| crystal | symmetry | case | functional | result |
|---|---|---|---|---|
| scandium disilicate | P21/m, monoclinic | - | HSE06 | calculated band-gap energy 6.57 eV |
| Hg4ZnSe5 | R3m | +1% biaxial strain in the (0001) plane, other dimensions held | PBEsol | average nearest-neighbor distance 2.608 Å; shortest bond length from Zn to its first coordination sphere 2.451 Å; longest Zn bond length in the first coordination shell 2.573 Å |